DFT results

Rb2ZrO3 [Cmcm], gap: HSE06; the Bethe-Salpeter equation (on r2SCAN's bands, from HSE06's gap); excitation energy of the lowest bright exciton (using the HSE06 band gap) 4.21 eV
Al4AsSb3-on-InSb stack (InSb strain −1%, anion-first sequence); VASP (PBE) (remark: positive if it keeps its carrier in the second material); valence band edge offset 0.231 eV; CB offset 0.320 eV
tetragonal Ac2O2Te (105) [#139]; r2SCAN+rVV10; surface energy γ 0.91 J/m2
MgHF [Pmn21], (021) surface; r2SCAN+rVV10; surface energy γ 0.81 J/m2